Relaxed structures from a DFT study of Si on Ga's site at the Sb core of the 90° Shockley partial in GaSb (F-43m)

They can include metastable forms and reference structures, such as a clean host or a free molecule. Learned potentials proposed many of the starting structures, and made any amorphous part.

The defect in the dipole's cell (Ga287Sb288Si, charge -2), relaxed in r2SCAN:
576
Lattice="21.2393 -21.3152 0.0118 23.7565 21.3152 -0.032 0 0 17.3492" pbc="T T T"
Sb 22.102 -18.215 0.025
Ga 24.576 -17.309 0.019
Sb 24.474 -14.651 0.009
Ga 19.44 -13.786 0.011
Ga 26.94 -13.709 0
Sb 11.874 -11.146 0.01
Sb 19.429 -11.117 0.007
Ga 21.941 -10.222 0.003
Sb 21.993 -7.559 0.005
Ga 16.984 -6.67 -0.002
Ga 24.504 -6.656 0
Ga 31.939 -6.684 -0.009
Ga 9.316 -6.631 0.011
Sb 39.255 -4.124 -0.006
Sb 9.228 -3.962 0.018
Sb 24.641 -3.997 0.006
Ga 34.51 -3.192 0.008
Ga 4.17 -3.102 0.021
Ga 19.668 -3.126 0.001
Ga 27.157 -3.086 -0.006
Sb 34.983 -0.581 0.041
Sb 20.016 -0.477 0.002
Sb 41.348 -0.504 0.001
Sb 27.467 -0.436 0.013
Ga 22.535 0.439 -0.006
Sb 22.834 3.09 -0.007
Sb 30.37 3.112 -0.017
Sb 15.504 3.229 -0.006
Ga 40.771 3.95 -0.016
Ga 17.983 4.044 -0.007
Ga 25.353 4.003 -0.011
Sb 33.054 6.599 -0.008
Sb 18.059 6.676 -0.014
Sb 25.486 6.662 -0.012
Ga 20.546 7.548 -0.012
Ga 35.604 7.458 -0.02
Ga 28.004 7.557 -0.015
Sb 20.582 10.19 -0.014
Sb 28.058 10.22 -0.015
Ga 23.066 11.098 -0.015
Ga 30.576 11.105 -0.017
Sb 23.041 13.75 -0.015
Sb 30.562 13.774 -0.019
Ga 18.077 14.561 -0.015
Ga 25.529 14.653 -0.014
Sb 25.436 17.309 -0.012
Ga 20.44 18.161 -0.015
Sb 3.809 -0.445 0.117
Ga 1.275 0.449 0.07
Ga 8.605 0.434 0.078
Ga 14.941 0.668 0.342
Ga 12.654 0.661 1.343
Sb 13.239 -3.877 2.002
Sb 11.861 3.153 2.021
Sb 30.629 -11.072 2.136
Ga 13.181 -6.571 2.091
Ga 15.866 -3.062 2.142
Ga 7.022 4.066 2.123
Ga 14.273 4.146 2.126
Sb 36.847 6.479 2.149
Ga 9.409 7.612 2.093
Sb 31.853 10.22 2.15
Sb 18.333 -18.233 2.187
Ga 20.826 -17.32 2.189
Sb 20.722 -14.662 2.178
Sb 28.182 -14.608 2.151
Ga 15.616 -13.858 2.178
Ga 23.218 -13.764 2.174
Sb 15.634 -11.155 2.168
Sb 23.197 -11.104 2.169
Ga 10.624 -10.191 2.179
Ga 18.157 -10.241 2.178
Ga 25.69 -10.191 2.168
Ga 33.126 -10.241 2.151
Sb 18.213 -7.562 2.185
Sb 33.13 -7.612 2.156
Sb 10.643 -7.486 2.173
Sb 25.741 -7.536 2.167
Ga 35.629 -6.819 2.16
Ga 20.743 -6.676 2.176
Ga 28.243 -6.638 2.155
Sb 35.635 -4.211 2.16
Sb 5.475 -3.967 2.196
Sb 20.881 -4.011 2.186
Sb 28.369 -3.979 2.16
Ga 38.057 -3.225 2.166
Ga 23.413 -3.105 2.174
Ga 30.889 -3.118 2.16
Ga 7.982 -3.024 2.231
Sb 37.639 -0.623 2.174
Sb 23.702 -0.45 2.19
Sb 16.408 -0.442 2.241
Sb 31.195 -0.441 2.16
Si 33.718 0.3 2.153
Ga 18.901 0.428 2.2
Ga 42.51 0.432 2.171
Ga 26.236 0.466 2.173
Sb 34.196 2.927 2.156
Sb 4.588 3.105 2.175
Sb 19.135 3.085 2.163
Sb 26.581 3.115 2.161
Ga 36.901 3.735 2.155
Ga 21.63 3.985 2.167
Ga 29.13 4.007 2.158
Sb 21.756 6.641 2.158
Sb 29.257 6.673 2.155
Sb 14.341 6.758 2.155
Ga 16.842 7.547 2.156
Ga 31.802 7.536 2.153
Ga 24.254 7.552 2.158
Sb 16.86 10.175 2.152
Sb 24.307 10.211 2.156
Ga 19.342 11.059 2.155
Ga 26.81 11.116 2.156
Sb 19.317 13.697 2.153
Sb 26.799 13.778 2.157
Ga 21.782 14.623 2.153
Ga 29.306 14.682 2.158
Sb 21.688 17.272 2.152
Ga 24.148 18.19 2.152
Sb 23.792 20.846 2.171
Ga 5.105 0.463 2.265
Sb 7.692 -0.357 2.42
Sb 12.668 -0.386 3.872
Ga 12.088 -2.986 4.224
Ga 10.661 4.116 4.221
Sb 10.646 6.746 4.245
Sb 16.933 -14.704 4.347
Sb 24.473 -14.647 4.342
Ga 19.443 -13.793 4.347
Ga 26.952 -13.742 4.333
Sb 11.875 -11.147 4.343
Sb 19.433 -11.126 4.341
Sb 26.925 -11.089 4.331
Ga 14.383 -10.197 4.325
Ga 21.943 -10.227 4.338
Ga 29.41 -10.19 4.312
Sb 22 -7.565 4.337
Sb 14.414 -7.495 4.3
Sb 29.443 -7.545 4.324
Ga 24.507 -6.653 4.333
Ga 31.939 -6.689 4.325
Sb 39.26 -4.119 4.336
Sb 24.649 -3.996 4.333
Sb 32.024 -4.045 4.337
Ga 34.509 -3.193 4.31
Ga 27.163 -3.087 4.33
Sb 34.982 -0.58 4.267
Sb 41.355 -0.5 4.348
Sb 27.473 -0.437 4.322
Sb 38.273 2.957 4.34
Sb 15.421 3.097 4.272
Sb 22.842 3.091 4.336
Sb 30.369 3.111 4.333
Sb 8.194 3.231 4.326
Ga 32.968 3.907 4.344
Ga 40.77 3.943 4.325
Ga 17.911 3.967 4.324
Ga 25.361 4.009 4.333
Sb 18.031 6.619 4.321
Sb 33.055 6.597 4.312
Sb 25.498 6.672 4.326
Ga 20.52 7.516 4.326
Ga 35.606 7.456 4.318
Ga 13.122 7.61 4.323
Ga 28.017 7.576 4.325
Sb 13.121 10.231 4.32
Sb 20.567 10.166 4.323
Sb 28.083 10.246 4.322
Ga 15.628 11.035 4.321
Ga 23.051 11.082 4.324
Ga 30.607 11.151 4.318
Sb 15.618 13.654 4.32
Sb 23.027 13.737 4.323
Sb 30.627 13.837 4.319
Ga 18.081 14.567 4.322
Ga 25.513 14.641 4.322
Sb 25.41 17.297 4.323
Ga 20.447 18.165 4.323
Sb 22.106 -18.209 4.355
Ga 24.583 -17.302 4.353
Ga 16.958 -6.633 4.351
Ga 9.4 -6.514 4.351
Sb 17.054 -3.957 4.363
Sb 9.428 -3.799 4.357
Ga 4.135 -3.113 4.351
Ga 19.628 -3.106 4.351
Sb 3.766 -0.454 4.359
Sb 19.966 -0.455 4.432
Ga 38.801 0.311 4.368
Ga 15.152 0.422 4.391
Ga 22.506 0.44 4.383
Ga 1.248 0.452 4.35
Ga 30.005 0.471 4.352
Ga 8.799 0.667 4.689
Ga 11.078 0.654 5.695
Sb 11.811 3.149 6.369
Ga 9.417 7.591 6.433
Sb 18.337 -18.238 6.528
Ga 20.828 -17.325 6.526
Sb 20.723 -14.665 6.518
Sb 28.176 -14.602 6.517
Ga 15.623 -13.838 6.509
Ga 23.219 -13.768 6.514
Sb 15.642 -11.143 6.491
Sb 23.194 -11.107 6.509
Sb 30.632 -11.085 6.475
Ga 10.623 -10.196 6.51
Ga 18.165 -10.243 6.506
Ga 25.687 -10.195 6.497
Ga 33.119 -10.224 6.495
Sb 18.225 -7.57 6.501
Sb 33.127 -7.599 6.497
Sb 10.641 -7.493 6.516
Sb 25.734 -7.54 6.502
Ga 35.623 -6.793 6.49
Ga 20.753 -6.681 6.504
Ga 13.175 -6.575 6.489
Ga 28.232 -6.642 6.493
Sb 35.634 -4.182 6.487
Sb 5.447 -3.996 6.508
Sb 20.894 -4.019 6.501
Sb 28.354 -3.989 6.501
Sb 13.226 -3.879 6.478
Ga 38.07 -3.218 6.511
Ga 7.943 -3.051 6.506
Ga 23.426 -3.111 6.503
Ga 30.859 -3.105 6.503
Sb 37.613 -0.633 6.537
Sb 23.763 -0.461 6.513
Sb 31.187 -0.463 6.509
Ga 33.751 0.331 6.485
Ga 42.549 0.428 6.515
Ga 26.282 0.465 6.501
Sb 34.235 2.986 6.503
Sb 4.579 3.118 6.514
Sb 19.105 3.075 6.502
Sb 26.591 3.117 6.501
Ga 36.883 3.785 6.499
Ga 14.295 4.012 6.458
Ga 21.614 3.972 6.497
Ga 29.136 4.011 6.507
Ga 7.027 4.075 6.52
Sb 36.863 6.511 6.49
Sb 21.748 6.631 6.494
Sb 14.32 6.663 6.475
Sb 29.26 6.676 6.494
Ga 16.815 7.514 6.486
Ga 24.247 7.543 6.493
Ga 31.807 7.531 6.484
Sb 16.85 10.151 6.487
Sb 24.302 10.202 6.491
Sb 31.853 10.217 6.483
Ga 19.334 11.048 6.49
Ga 26.803 11.104 6.489
Sb 19.316 13.69 6.49
Sb 26.786 13.764 6.488
Ga 21.782 14.624 6.493
Ga 29.29 14.66 6.48
Sb 21.693 17.277 6.495
Ga 24.155 18.197 6.497
Sb 23.853 20.86 6.516
Ga 15.818 -3.022 6.555
Sb 7.348 -0.433 6.61
Ga 18.662 0.434 6.592
Ga 4.867 0.455 6.562
Sb 16.061 -0.359 6.741
Sb 11.075 -0.415 8.201
Ga 11.727 -3.012 8.549
Ga 29.409 -10.189 8.644
Sb 14.449 -7.542 8.635
Ga 10.675 4.097 8.556
Sb 10.636 6.728 8.602
Ga 13.12 7.58 8.639
Sb 13.119 10.21 8.643
Sb 15.609 13.654 8.648
Sb 22.102 -18.215 8.7
Ga 24.576 -17.31 8.693
Sb 16.932 -14.691 8.682
Sb 24.473 -14.651 8.683
Ga 19.442 -13.784 8.685
Ga 26.94 -13.71 8.674
Sb 11.876 -11.136 8.683
Sb 19.43 -11.115 8.681
Sb 26.918 -11.068 8.67
Ga 14.395 -10.227 8.662
Ga 21.941 -10.221 8.677
Sb 21.993 -7.559 8.679
Sb 29.442 -7.546 8.658
Ga 16.986 -6.667 8.672
Ga 24.503 -6.656 8.674
Ga 31.936 -6.685 8.666
Ga 9.316 -6.631 8.684
Sb 39.258 -4.13 8.675
Sb 9.229 -3.961 8.692
Sb 17.116 -4.002 8.668
Sb 24.639 -3.997 8.679
Sb 32.019 -4.047 8.667
Ga 34.509 -3.211 8.663
Ga 4.171 -3.102 8.695
Ga 19.669 -3.125 8.675
Ga 27.153 -3.086 8.671
Sb 34.966 -0.622 8.653
Sb 20.018 -0.476 8.675
Sb 41.356 -0.498 8.678
Sb 27.455 -0.436 8.682
Ga 38.808 0.319 8.681
Ga 1.276 0.449 8.742
Ga 22.538 0.439 8.667
Ga 29.99 0.459 8.676
Sb 38.272 2.969 8.664
Sb 8.257 3.115 8.658
Sb 22.834 3.09 8.668
Sb 30.388 3.104 8.667
Sb 15.503 3.229 8.669
Ga 32.986 3.937 8.668
Ga 17.982 4.045 8.668
Ga 25.353 4.001 8.667
Ga 40.767 3.953 8.659
Sb 33.053 6.621 8.659
Sb 18.059 6.677 8.662
Sb 25.488 6.661 8.663
Ga 20.546 7.547 8.662
Ga 35.606 7.47 8.658
Ga 28.006 7.558 8.663
Sb 20.583 10.189 8.66
Sb 28.058 10.221 8.66
Ga 15.621 11.031 8.651
Ga 23.066 11.098 8.66
Ga 30.578 11.104 8.654
Sb 23.042 13.75 8.661
Sb 30.562 13.773 8.654
Ga 18.078 14.557 8.66
Ga 25.529 14.653 8.661
Sb 25.437 17.309 8.662
Ga 20.439 18.166 8.661
Sb 3.809 -0.445 8.79
Ga 8.604 0.434 8.753
Ga 14.941 0.668 9.017
Ga 12.654 0.661 10.018
Sb 13.239 -3.875 10.676
Sb 11.861 3.154 10.696
Sb 28.181 -14.608 10.825
Ga 23.217 -13.765 10.848
Sb 15.642 -11.14 10.842
Sb 23.195 -11.106 10.844
Sb 30.629 -11.072 10.811
Ga 25.687 -10.194 10.843
Ga 33.125 -10.24 10.826
Sb 33.13 -7.611 10.831
Sb 10.644 -7.483 10.848
Sb 25.736 -7.541 10.841
Ga 35.627 -6.811 10.834
Ga 13.182 -6.568 10.766
Ga 28.235 -6.646 10.829
Sb 35.631 -4.204 10.834
Sb 28.359 -3.992 10.834
Ga 38.058 -3.221 10.841
Ga 15.868 -3.061 10.817
Ga 23.413 -3.104 10.849
Ga 30.864 -3.105 10.835
Sb 37.621 -0.627 10.849
Sb 31.191 -0.463 10.833
Ga 33.751 0.33 10.828
Ga 42.522 0.434 10.845
Ga 26.234 0.464 10.848
Sb 34.237 2.987 10.829
Sb 4.587 3.105 10.85
Sb 19.135 3.085 10.838
Sb 26.587 3.113 10.836
Ga 36.885 3.782 10.83
Ga 21.629 3.985 10.841
Ga 29.139 4.004 10.833
Ga 7.022 4.065 10.798
Ga 14.273 4.147 10.801
Sb 36.866 6.511 10.824
Sb 21.757 6.641 10.833
Sb 29.261 6.672 10.83
Sb 14.34 6.759 10.83
Ga 31.803 7.544 10.828
Ga 9.409 7.612 10.768
Ga 16.84 7.553 10.83
Ga 24.255 7.552 10.833
Sb 16.857 10.182 10.827
Sb 24.308 10.211 10.831
Sb 31.853 10.226 10.825
Ga 19.342 11.057 10.829
Ga 26.81 11.117 10.831
Sb 19.318 13.692 10.828
Sb 26.799 13.779 10.832
Ga 21.781 14.624 10.827
Ga 29.308 14.68 10.833
Sb 21.689 17.273 10.826
Ga 24.148 18.189 10.827
Sb 23.799 20.846 10.845
Sb 18.333 -18.231 10.862
Ga 20.825 -17.319 10.863
Sb 20.722 -14.661 10.853
Ga 15.625 -13.836 10.852
Ga 10.624 -10.187 10.854
Ga 18.163 -10.232 10.853
Sb 18.216 -7.555 10.859
Ga 20.745 -6.673 10.851
Sb 5.475 -3.968 10.871
Sb 20.882 -4.008 10.861
Ga 7.982 -3.024 10.905
Sb 23.7 -0.45 10.865
Sb 16.41 -0.441 10.915
Ga 18.904 0.428 10.875
Ga 5.104 0.463 10.94
Sb 7.692 -0.357 11.094
Sb 12.668 -0.386 12.546
Ga 12.089 -2.986 12.899
Sb 15.421 3.097 12.946
Ga 10.661 4.116 12.895
Sb 10.646 6.746 12.92
Sb 22.105 -18.21 13.03
Ga 24.582 -17.303 13.028
Sb 16.936 -14.699 13.019
Sb 24.471 -14.648 13.017
Ga 19.444 -13.79 13.022
Ga 26.951 -13.744 13.008
Sb 11.877 -11.138 13.019
Sb 19.435 -11.124 13.016
Sb 26.923 -11.09 13.006
Ga 14.386 -10.191 13
Ga 21.944 -10.227 13.013
Ga 29.408 -10.193 12.988
Sb 22 -7.565 13.012
Sb 14.415 -7.491 12.975
Sb 29.44 -7.549 12.998
Ga 24.506 -6.653 13.008
Ga 31.935 -6.69 12.999
Ga 16.96 -6.63 13.027
Ga 9.4 -6.514 13.027
Sb 32.017 -4.05 13.002
Sb 39.263 -4.126 13.005
Sb 17.055 -3.955 13.038
Sb 24.647 -3.997 13.009
Sb 9.428 -3.799 13.033
Ga 34.508 -3.214 13.004
Ga 4.135 -3.113 13.026
Ga 19.63 -3.105 13.026
Ga 27.16 -3.087 13.002
Sb 34.965 -0.624 12.997
Sb 3.766 -0.454 13.035
Sb 41.366 -0.494 13.021
Sb 27.464 -0.437 13.003
Ga 38.816 0.317 13.01
Ga 1.249 0.452 13.027
Ga 29.997 0.459 12.996
Sb 38.272 2.967 12.999
Sb 22.842 3.092 13.011
Sb 30.389 3.104 12.999
Sb 8.194 3.231 13.001
Ga 32.988 3.935 12.992
Ga 40.767 3.947 12.998
Ga 17.911 3.968 12.998
Ga 25.361 4.008 13.004
Sb 18.03 6.62 12.994
Sb 33.054 6.618 12.994
Sb 25.499 6.671 13.001
Ga 20.52 7.516 13.001
Ga 35.608 7.468 12.99
Ga 13.121 7.61 12.998
Ga 28.019 7.577 12.997
Sb 13.12 10.233 12.994
Sb 20.566 10.166 12.998
Sb 28.083 10.246 12.997
Ga 15.625 11.043 12.998
Ga 23.051 11.082 12.998
Ga 30.609 11.15 12.995
Sb 15.613 13.664 12.999
Sb 23.027 13.737 12.997
Sb 30.628 13.837 12.995
Ga 18.082 14.563 12.996
Ga 25.513 14.641 12.997
Sb 25.41 17.297 12.998
Ga 20.446 18.169 12.996
Sb 19.969 -0.455 13.108
Ga 15.152 0.422 13.066
Ga 22.509 0.44 13.06
Ga 8.799 0.667 13.364
Ga 11.078 0.654 14.37
Sb 11.811 3.149 15.044
Ga 14.295 4.012 15.133
Sb 14.32 6.662 15.15
Ga 9.417 7.592 15.108
Sb 18.336 -18.238 15.199
Ga 20.827 -17.325 15.201
Sb 20.723 -14.664 15.193
Sb 28.177 -14.602 15.192
Ga 15.623 -13.838 15.18
Ga 23.219 -13.768 15.189
Sb 15.642 -11.143 15.165
Sb 23.194 -11.107 15.184
Sb 30.632 -11.085 15.15
Ga 10.623 -10.196 15.188
Ga 18.165 -10.243 15.181
Ga 25.687 -10.195 15.172
Ga 33.119 -10.224 15.17
Sb 18.226 -7.57 15.176
Sb 33.128 -7.599 15.171
Sb 10.641 -7.493 15.192
Sb 25.734 -7.54 15.177
Ga 35.623 -6.791 15.181
Ga 20.753 -6.681 15.179
Ga 13.175 -6.575 15.165
Ga 28.232 -6.642 15.166
Sb 35.636 -4.18 15.182
Sb 5.446 -3.996 15.184
Sb 20.894 -4.019 15.177
Sb 28.355 -3.989 15.173
Sb 13.226 -3.879 15.154
Ga 38.072 -3.215 15.169
Ga 7.943 -3.051 15.181
Ga 23.427 -3.111 15.179
Ga 30.859 -3.105 15.168
Ga 15.818 -3.022 15.23
Sb 37.616 -0.631 15.155
Sb 23.764 -0.461 15.194
Sb 31.19 -0.463 15.161
Ga 33.756 0.329 15.177
Ga 42.55 0.428 15.191
Ga 4.867 0.456 15.238
Ga 26.283 0.465 15.181
Sb 34.236 2.986 15.158
Sb 4.579 3.118 15.189
Sb 19.105 3.075 15.175
Sb 26.592 3.117 15.172
Ga 36.884 3.785 15.162
Ga 21.614 3.972 15.171
Ga 29.136 4.011 15.158
Ga 7.027 4.075 15.195
Sb 36.863 6.511 15.159
Sb 21.748 6.631 15.169
Sb 29.261 6.675 15.166
Ga 16.815 7.514 15.159
Ga 24.247 7.543 15.166
Ga 31.807 7.531 15.166
Sb 16.85 10.151 15.16
Sb 24.302 10.202 15.165
Sb 31.853 10.217 15.165
Ga 19.334 11.048 15.166
Ga 26.803 11.104 15.163
Sb 19.315 13.69 15.166
Sb 26.786 13.764 15.162
Ga 21.781 14.624 15.167
Ga 29.289 14.66 15.156
Sb 21.693 17.276 15.166
Ga 24.155 18.197 15.172
Sb 23.853 20.86 15.195
Sb 7.347 -0.433 15.286
Ga 18.662 0.434 15.266
Sb 16.062 -0.359 15.416
Sb 11.075 -0.415 16.876
Ga 11.727 -3.012 17.224
Ga 10.675 4.097 17.231
Sb 26.919 -11.066 17.344
Ga 14.393 -10.233 17.338
Ga 29.411 -10.187 17.319
Sb 14.447 -7.546 17.311
Sb 29.444 -7.543 17.332
Sb 17.114 -4.004 17.344
Sb 32.026 -4.043 17.333
Ga 38.797 0.312 17.323
Ga 30.003 0.471 17.32
Sb 38.274 2.959 17.324
Sb 8.257 3.115 17.333
Ga 32.968 3.907 17.316
Sb 10.637 6.727 17.277
Ga 13.121 7.579 17.314
Sb 13.119 10.209 17.317
Ga 15.624 11.023 17.327
Sb 15.614 13.645 17.327
Sb 16.929 -14.695 17.354
